First-principles data

According to r2SCAN+rVV10, the etch step (*O)SiF3 + MeOH(g) → *OH + SiF3(OCH3)(g) (MeOH breaking the last Si-O back bond; once the site has reacted with 1 HF) on α-quartz SiO2(0001) with 9.7 geminal silanols per nm² (1.44 nm² cell) has an E_HOMO (slab, before reaction, vs. vacuum) of -8.18 eV, a position of the slab's lowest empty level prior to reaction, with the vacuum level set to zero of -1.93 eV and a change in the slab's outward dipole per simulation cell on going from the unreacted surface to the saddle point of 0.02 e Å.

According to r2SCAN+rVV10, the etch step (*Si)3Si(NH2) + HF(g) → (*Si)2SiF(NH2) + *SiH (HF breaking the Si-Si back bond) on (111) surface of silicon with every outermost atom terminated by a single hydrogen atom (1.15 nm² surface cell) (remark: its k-points omit Γ, so the gap may be too wide) has an E_HOMO (slab, before reaction, vs. vacuum) of -4.80 eV and a position of the slab's lowest empty level prior to reaction, with the vacuum level set to zero of -3.37 eV.